{"formula": "N dangling bond (backed by two Si) with O in place of the N near the interface of Si4O5N2 on Si(001)", "case": "4.5 angstroms inside the Si4O5N2 (amorphous) from interface 2", "xc": "r²SCAN", "remark": "one site in one model; not checked against measurements", "passivation reaction energy (negative if exothermic) exchanging atoms with O2 molecules and N2 molecules (Fermi level at mid-gap of Si) [eV]": -4.09}
{"formula": "N dangling bond (backed by three Al) with O in place of the N near the interface of Al2O3 on Al0.25Ga0.75N(0001)", "case": "1.3 Å inside Al0.25Ga0.75N from interface 2, Al2O3/Al0.25Ga0.75N on the (000-1) N face", "xc": "r²SCAN", "remark": "one site in one model; not checked against measurements", "passivation reaction energy (negative if exothermic) exchanging atoms with O2 molecules and N2 molecules (Fermi level at mid-gap of Al0.25Ga0.75N) [eV]": -4.38}
{"formula": "an N dangling bond (backed by three Ga) with O in place of the N near the interface of Al2O3 on GaN(0001)", "case": "1.2 Å into the GaN from interface 2, the N face, (000-1), of GaN against Al2O3", "xc": "HISS", "remark": "one site in one model; not checked against measurements", "passivation reaction energy (negative if exothermic) exchanging atoms with O2 molecules and N2 molecules (Fermi level at mid-gap of GaN) [eV]": -4.19}
{"formula": "N dangling bond (backed by two Ga and one Al) with O in place of the N near the interface of SiO2 on the polar faces of Al0.25Ga0.75N", "case": "1.1 Å inside Al0.25Ga0.75N from interface 2, SiO2/Al0.25Ga0.75N on the (000-1) N face", "xc": "HISS", "remark": "one site in one model; not checked against measurements", "passivation reaction energy (negative if exothermic) exchanging atoms with O2 molecules and N2 molecules (Fermi level at mid-gap of Al0.25Ga0.75N) [eV]": -4.56}
{"formula": "N dangling bond (backed by three Ga) with O in place of the N near the interface of SiO2 on the polar faces of GaN", "case": "1.1 Å inside GaN from interface 2, SiO2/GaN on the (000-1) N face", "xc": "HSE", "remark": "one site in one model; not checked against measurements", "passivation reaction energy (negative if exothermic) exchanging atoms with O2 molecules and N2 molecules (Fermi level at mid-gap of GaN) [eV]": -4.41}